Calculations on Li2CuAs (space group P63/mmc) with PET-OMAD-S (machine-learned potential) (remark: without LO-TO splitting) yield a maximum zone-center phonon frequency (no LO-TO splitting) of 421 1/cm.
Calculations on Cu3AlIn2O6 (space group C2/m, #12) with DFT (PBEsol) yield a transverse sound velocity vt of the polycrystalline aggregate of 2.852 km/s and a Debye temperature from elastic constants of 413.1 K.
Experiment gives PbWO4 (I41/a) a bulk modulus of 64 GPa (scheelite, 298 K, isothermal, K' fixed at 4, high-pressure X-ray diffraction). Calculations on scheelite-type lead tungstate with PET-OMAD-S (machine-learned potential) yield a B0 of 70 GPa.
Calculations on Ga2PSb (space group P3m1) with DFT (PBEsol) yield a mean atomic volume of 24.1 A^3/atom.